DD-RSH-CAM run on triclinic Ga2ZnS2Se2 [P1] finished: calculated bandgap = 3.15 eV
HISS+SOC run on tetragonal AlIn2Te4 [I-42m] finished: calculated bandgap = 0.00 eV
HSEsol run on rhombohedral Co6NbTa6 [R-3m] finished: calculated bandgap = 0.00 eV
HSEsol run on 4H-germanium carbide [P63mc] finished: calculated bandgap = 2.90 eV
HSEsol run on tetragonal Al3Rh2Mn(101) slab [P4/mmm], 11.2 Å film finished: calculated bandgap = 0.00 eV
HSE06 run on Sn4S6SeTe [R3m] finished: calculated bandgap = 0.85 eV
rev-vdW-DF2 run on brucite-type H2CoO2, freestanding sheet, 2 layers finished: calculated bandgap = 0.00 eV
HSE06 run on Ir3Co [P-6m2], (11-20) surface, 6.7 Å film finished: calculated bandgap = 0.00 eV
HSE06 run on hexagonal Ti2Si(11-20) slab [P63/mmc], 8.8 Å film finished: calculated bandgap = 0.00 eV
LDA run on Ag2Zn2InGa [Pm] finished: calculated bandgap = 0.00 eV
optPBE-vdW run on tetragonal Sn2Pd4Ca(101) slab [I4/mcm], 5.8 Å film finished: calculated bandgap = 0.00 eV
LDA run on tetragonal Rh2MgCa2 [P4/mbm] finished: calculated bandgap = 0.00 eV